With ωB97M-V/C-PCM//B3LYP-D4 with no outer waters and a literature proton hydration energy, we obtain for H⁺ release from aqueous [Cd(C$_{6}$H$_{5}$O$_{2}$)(H$_{2}$O)$_{4}$]⁺ with elimination of H$_{2}$O to form dissolved [Cd(C$_{6}$H$_{4}$O$_{2}$)(H$_{2}$O)$_{3}$] (ligand, in any protonation state: catecholate) (remark: the same calculation in ωB97M-V/SMD missed its lab check) a pKa at 25 °C of 8.7.